Simulation summary

Calculations on an ordered alloy with Sn substituting for 1 of 32 Si atoms in Si (space group #227) (neutral Si31Sn supercell, space group I-43m, uniaxial tension along [111], all other stress components relaxed) with HSE06 on r²SCAN geometries (remark: not checked against measurements; a rough estimate, from a coarse k-mesh; earlier instabilities weren't tested) yield an ideal tensile strength (estimated at r2SCAN's peak strain) of 21.3 GPa.

Calculations on the [Cu(CH2N5)(OH)]⁻ anion in water (linear, singlet, ligand bound by 1 ring N; ligand, in any protonation state: 5-aminotetrazolate) with B3LYP-D4/C-PCM with 12 explicit outer waters yield a mean bond length from Cu to the ligand's ring N of 1.879 Å, a mean bond length from Cu to hydroxide of 1.855 Å, a number of hydrogen bonds donated to the outer waters of 2 and a number of hydrogen bonds accepted from the outer waters of 6.

With r2SCAN meta-GGA, we obtain for polar orthorhombic (Pca21) ZrO2 with In on 3.12% of the cation sites and Nb on 3.12% of the cation sites (stress-free, one quasi-random Zr30InNbO64 cell, uniform polarization reversal with oxygen crossing the cation planes, through Pbcm) (remark: the same calculation in r2SCAN+rVV10 missed its lab check; real films switch at far lower fields) an intrinsic coercive field from the path's steepest slope (forward) of 14.5 MV/cm and an intrinsic coercive field from the path's steepest slope (backward) of 14.5 MV/cm.

With B3LYP-D4/C-PCM with 12 explicit outer waters, we obtain for [MoO3(C2H3NO2)]²⁻(aq) (trigonal bipyramidal, singlet, ligand bound by 1 O on N and 1 carbonyl O; ligand, in any protonation state: acetohydroxamate) a mean bond length from Mo to the ligand's O on N of 2.017 Å, a mean bond length from Mo to the ligand's carbonyl O of 2.202 Å, a mean bond length from Mo to oxo of 1.751 Å, a number of hydrogen bonds donated to the outer waters of 0.00 and a number of hydrogen bonds accepted from the outer waters of 8.

Calculations on a perfect crystal of hcp Ru (pulled normal to (10-12) at 0 K with the lateral lattice held and no shear, in its smallest cell, which allows no slip) with RPBE (remark: not checked against measurements) yield an ideal tensile strength (the highest normal stress) of 35.6 GPa.

Calculations on a missing titanium atom in anatase TiO2 (charge -1, spin 1/2, about Cs symmetry, nucleus: O with 1 O at 1.31 Å and 1 Ti at 2.04 Å, part of the defect and with the most spin) with PBEsol on HSE06 geometries (remark: this charge is never the stable one; the state is in doubt; the sign means little, as η is near 1) yield a quadrupole coupling eQVzz/h of ¹⁷O of 12.2 MHz.

With r2SCAN meta-GGA, we obtain for gadolinium- and gallium-doped Pca2_1 Hf0.5Zr0.5O2 with the two dopants on 3.12% and 3.12% of the cation sites respectively and 1.56% of the O sites vacant for charge compensation (σ = 0, single SQS configuration, Hf15Zr15GdGaO63) (remark: not checked against measurements; 4f levels left out) a computed band gap (counting any defect levels) of 4.02 eV.

Calculations on an O atom (bonded to 3 Ga; 3.92 Å from the defect) at an O vacancy holding two H (charge 0; as two H on metals; the missing O was bonded to 2 In, 1 Ga and 1 Zn; nearest metals Ga at 1.7 Å, Zn at 2.0 Å, In at 2.2 Å, In at 2.6 Å and Zn at 3.3 Å) in amorphous InGaZnO4 cooled from the melt at 3 K/ps with r2SCAN meta-GGA (remark: such values missed their lab check; a learned potential made the glass) yield a quadrupole coupling C_Q of ¹⁷O of 4.42 MHz and a field-gradient asymmetry η of 0.30.

Calculations on randomly placed B atoms on Si sites in CoSi2 (space group Fm-3m) (12.1 per 100 lattice sites, or 18% of the Si sites) with r²SCAN on PBEsol geometries (remark: many defects may have changed form on relaxing) yield a density of states at the Fermi level of 0.29 states/(eV atom).

With RPBE + transition-state theory with a kT/h prefactor, we obtain for an oxygen vacancy near the a-Al2O3/β-Ga2O3(-201) interface (0.7 Å into the amorphous Al2O3 from interface 2, total charge 0, reaction: the O vacancy + H2 → 2 H on its cations) (remark: one path at one site in one model; not checked against measurements) a log10 of the zero-point-corrected forward rate per second (at 125 °C) of 10.7, a log10 of the zero-point-corrected forward rate per second (at 400 °C) of 11.8, a log10 of the zero-point-corrected reverse rate per second (at 125 °C) of -2.7 and a log10 of the zero-point-corrected reverse rate per second (at 400 °C) of 3.9.

Calculations on substitutional ruthenium on the hafnium site in monoclinic HfO2 (charge -3, spin 1/2, about C1 symmetry, nucleus: O with 3 Hf at 2.02 to 2.12 Å, 2.99 Å from the atom with the most spin) with PBEsol on HSE06 geometries (remark: this charge is never the stable one) yield an isotropic ¹⁷O hyperfine coupling a of -10.2 MHz, an axial ¹⁷O hyperfine coupling b (A∥ = a + 2b) of -3.60 MHz, a quadrupole coupling eQVzz/h of ¹⁷O of 0.83 MHz and a net spin on the atom (in its Voronoi cell) of 0.028 electrons.

With PBE0-D3(BJ)//ωB97X-D3(BJ), we obtain for the gas-phase dissociation ZrCl3(OtBu) → ZrCl2(OtBu) + Cl (remark: not checked against measurements) a bond dissociation energy at 0 K of 4.99 eV.

Calculations on a free-standing 3.1 nm thick (111) film of Cu (space group Fm-3m) (15 atomic layers, with 9 N atoms/nm² adsorbed in an ordered layer on the top face, 300 K, current along [1-21]) with RPBE on rescaled r²SCAN geometries (remark: not checked against measurements) yield a ballistic conductance per width of 36.0 G₀/nm, a ballistic conductance per cross-sectional area of 0.877 ×10¹⁵ S/m², a ratio to the bulk's ballistic conductance per area of 0.817, a ratio to the bulk's conductivity (at the same constant relaxation time) of 0.615 and a ratio to the clean film's ballistic conductance (along the same crystal direction) of 0.850.

Calculations on a free-standing (001) film of 6 cation layers cut from tetragonal (P42/nmc) ZrO2 (indexed on a 3.6 × 3.6 × 5.2 Å cell, with 3 H2O taken up on each face per 26 Å² cell) with r²SCAN+rVV10 (remark: not checked against measurements; the film left that phase as it relaxed, and what it became depends on the search; some molecules are loosely bound and turn easily; sensitive to the arrangement of H) yield an effective coordination number in cation layer 1 (counted from the face with the higher vacuum level) of 6.2, an effective coordination number in cation layer 2 (counted from the face with the higher vacuum level) of 6.5, an effective coordination number in cation layer 3 (counted from the face with the higher vacuum level) of 6.6, an effective coordination number in cation layer 4 (counted from the face with the higher vacuum level) of 6.5, an effective coordination number in cation layer 5 (counted from the face with the higher vacuum level) of 6.5 and an effective coordination number in cation layer 6 (counted from the face with the higher vacuum level) of 6.3.

Calculations on an O atom (bonded to 1 Ga and 2 Zn at 1.82 to 1.98 Å) in amorphous In-Ga-Zn oxide (In:Ga:Zn = 1:1:4) (defect-free, quenched sample 1) with r²SCAN with semicore states (remark: such values missed their lab check; a learned potential made the glass; the sign means little, as η is near 1) yield a quadrupole coupling C_Q of ¹⁷O of 4.71 MHz.

Calculations on bis(ethylcyclopentadienyl)ruthenium adsorbed on a full inhibitor layer of butanoic acid (bound by nPrCOOH + NH2* → C4H7O2* + NH3; 4.3 per nm²) on amorphous Si3N4 with 4.3 NH2 and 4.3 NH per 100 Å² of surface (1.16 nm² supercell) with HSE06-D3(BJ)//r²SCAN+rVV10 (remark: not checked against measurements; one patch of a glass that a learned potential made; the slab has a lower form) yield a molecular adsorption energy (negative if bound) of -0.81 eV.

Calculations on substitutional phosphorus on the aluminum site in α-Al2O3 (charge state +2, free-carrier scattering neglected, defect concentration 1 × 10²⁰ cm⁻³, directionally averaged) with r²SCAN + T-matrix and Boltzmann transport (remark: this method missed its lab check on dopants that give free carriers; the defect's scattering is probably a little low) yield a lattice thermal conductivity at 200 K of 64.5 W/(m K), a lattice thermal conductivity at 400 K of 24.8 W/(m K) and a lattice thermal conductivity at 600 K of 16.2 W/(m K).

Calculations on the gas-phase dissociative electron attachment e⁻ + CoCp(CO)(NH3) → CoCp(NH3)⁻ (as loosely held pieces) + CO with B2GP-PLYP-D3(BJ)//ωB97X-D3(BJ) (remark: not checked against measurements; a ground state's spin is unsure; spin-contaminated; a structure keeps a stray imaginary mode) yield a thermochemical threshold energy at 0 K of 1.06 eV.

Calculations on H2O2 adsorbed on 4H-SiC(0001), with one H on each top Si atom (coverage 1.02 per nm², intact) with HSE06-D3//r²SCAN+rVV10 (remark: not checked against measurements; at best metastable, as a reacted form is lower in r2SCAN+rVV10) yield an adsorption energy (negative if bound) of -0.17 eV.

With r²SCAN+rVV10, we obtain for one strontium atom on free-standing graphene with a six-atom hole (one ring) whose 6 rim atoms each carry one hydrogen atom (adatom at its binding site) a Bader charge of Sr of 1.09 e, a Hirshfeld moment of Sr of 0.43 μB, a net spin moment of 0.01 μB and a shortest Sr-C distance of 2.59 Å.

With HSE06+rVV10 on r²SCAN+rVV10 geometries, we obtain for Mo/1H-MoSe2 monolayer with one upper-face Se monovacancy (one Mo atom, no substrate) (remark: the same calculation in r2SCAN+rVV10 missed its lab check) a binding energy (at its deepest site, against the free atom, positive if bound) of 3.96 eV and an energy relative to an adatom on the pristine sheet (at its deepest site) of -2.95 eV.

With rev-vdW-DF2 with HSE06 band edges, we obtain for oxygen at an interstitial site in cristobalite-like GeSe2 (space group #122) (chemical potentials referenced to the elemental phases) (remark: a lower state may be missing; the guest may have taken a host atom's site; not checked against measurements) a formation energy with Fermi level in mid gap of -0.93 eV and a most stable charge with Fermi level in mid gap of 0.00 e.

Calculations on the aqueous cleavage of the Ge-Si bond of Ge(OSiH3)2(SiH3)-SiH3 (a cluster model of SiGe under its native oxide) by HF (3 additional explicit waters, etchant concentration 1 mol/L, direct mechanism with no adduct formation, alternative to the lowest-energy path located) with ωB97M-V/SMD//B3LYP-D4 (remark: this method missed its lab check; ωB97M-V's barriers for Ge and SiGe are far above those from measured etch rates) yield a Gibbs energy barrier at 25 °C (largest rise from the reactants or any minimum reached first) of 156.9 kJ/mol.

With DFT-LDA, we obtain for perovskite SrZrO3 ((001) film at +1% biaxial strain, space group Pnma, pseudocubic axes a ≤ b, single domain at 0 K and fixed strain) (remark: not checked against measurements) a lowest principal static permittivity of 33.1, a middle principal static permittivity of 33.3 and a highest principal static permittivity of 38.2.